First-principles data

α-AlNaO₂
functional: derived from r2SCAN and from AFQMC on cohesion (with the RPA's size correction)
AFQMC cohesive energy density: 0.574 eV/Å³